DFT results

Within rev-vdW-DF2, the reaction Ru(C2H5)Cp(CO)2(g) → Ru(s) + 11/2 C(s) + CO2(g) + 5/2 CH4(g) (remark: this method missed its lab check, putting depositions too far uphill) is found to have an electronic energy of reaction of -3.80 eV, a Gibbs free energy change at 200 °C for gaseous reactants and products each at 1 bar of -5.16 eV, a Gibbs free energy change at 300 °C for gaseous reactants and products each at 1 bar of -5.42 eV and a Gibbs free energy change at 400 °C for gaseous reactants and products each at 1 bar of -5.66 eV.

Within r²SCAN+rVV10//rev-vdW-DF2, the molybdenum growth reaction MoCl5(gas) + 5/4 Si2H6(gas) → Mo(solid) + 5/2 SiCl2(gas) + 15/4 H2(gas) (remark: this method missed its lab check, putting depositions too far uphill) is found to have an electronic energy of reaction of 0.83 eV, a Gibbs free energy change at 200 °C for gaseous reactants and products each at 1 bar of -1.82 eV, a Gibbs free energy change at 300 °C for gaseous reactants and products each at 1 bar of -2.31 eV and a Gibbs free energy change at 400 °C for gaseous reactants and products each at 1 bar of -2.81 eV.

the reaction Ru(PF3)5(g) + 5 (CH3)3CNH2(g) → Ru(s) + 5 CH3CCH(g) + 5 HCN(g) + 5 PH3(g) + 15 HF(g) was studied in r²SCAN+rVV10//rev-vdW-DF2 (remark: this method missed its lab check, putting depositions too far uphill), where its electronic energy of reaction equals 40.32 eV, its Gibbs free energy change at 200 °C for gaseous reactants and products each at 1 bar equals 19.46 eV, its Gibbs free energy change at 300 °C for gaseous reactants and products each at 1 bar equals 15.73 eV and its Gibbs free energy change at 400 °C for gaseous reactants and products each at 1 bar equals 12.00 eV.

Within optB88-vdW//rev-vdW-DF2, the net deposition reaction IrF6 (g) + 3⁄2 Al(CH3)3 (g) -> IrAl (s) + 1⁄2 AlF3 (g) + 9⁄2 CH3F (g) (remark: this method missed its lab check, putting depositions too far uphill) is found to have an electronic energy of reaction of -7.43 eV, a Gibbs free energy change at 200 °C for gaseous reactants and products each at 1 bar of -8.57 eV, a Gibbs free energy change at 300 °C for gaseous reactants and products each at 1 bar of -8.83 eV and a Gibbs free energy change at 400 °C for gaseous reactants and products each at 1 bar of -9.07 eV.

Within RPBE//rev-vdW-DF2, the reaction 3/2 RuSi(s) + Ru(dmbd)(CO)3(g) → 3/2 SiO2(s) + 5/2 Ru(s) + 13/2 C(s) + 5/2 CH4(g) (dmbd: 2,3-dimethylbutadiene) (remark: this method missed its lab check, putting depositions too far uphill) is found to have an electronic energy of reaction of -6.71 eV, a Gibbs free energy change at 200 °C for gaseous reactants and products each at 1 bar of -6.89 eV, a Gibbs free energy change at 300 °C for gaseous reactants and products each at 1 bar of -6.92 eV and a Gibbs free energy change at 400 °C for gaseous reactants and products each at 1 bar of -6.93 eV.

the reaction Rh(cod)Cp(g) + 35/2 HCHO(g) → Rh(s) + 35/2 CO(g) + 13 CH4(g) (cod: 1,5-cyclooctadiene) was studied in optB88-vdW//rev-vdW-DF2 (remark: this method missed its lab check, putting depositions too far uphill), where its electronic energy of reaction equals -7.47 eV, its Gibbs free energy change at 200 °C for gaseous reactants and products each at 1 bar equals -16.19 eV, its Gibbs free energy change at 300 °C for gaseous reactants and products each at 1 bar equals -17.91 eV and its Gibbs free energy change at 400 °C for gaseous reactants and products each at 1 bar equals -19.60 eV.

Within optB88-vdW//rev-vdW-DF2, the reaction Ru(Me-amd)2(CO)2(g) + 1/2 Si2H6(g) → RuSi(s) + 2 CH3NCCH2(g) + 2 HCN(g) + 2 CO(g) + 9/2 H2(g) (Me-amd: N,N'-dimethylacetamidinate) (remark: this method missed its lab check, putting depositions too far uphill) is found to have an electronic energy of reaction of 7.61 eV, a Gibbs free energy change at 200 °C for gaseous reactants and products each at 1 bar of 0.47 eV, a Gibbs free energy change at 300 °C for gaseous reactants and products each at 1 bar of -0.77 eV and a Gibbs free energy change at 400 °C for gaseous reactants and products each at 1 bar of -2.03 eV.

the reaction RhH(PF3)4(g) + SiCl4(g) + 3/2 H2(g) → RhSi(s) + 4 PF3(g) + 4 HCl(g) was studied in rev-vdW-DF2 (remark: this method missed its lab check, putting depositions too far uphill), where its electronic energy of reaction equals 3.25 eV, its Gibbs free energy change at 200 °C for gaseous reactants and products each at 1 bar equals -0.35 eV, its Gibbs free energy change at 300 °C for gaseous reactants and products each at 1 bar equals -1.04 eV and its Gibbs free energy change at 400 °C for gaseous reactants and products each at 1 bar equals -1.73 eV.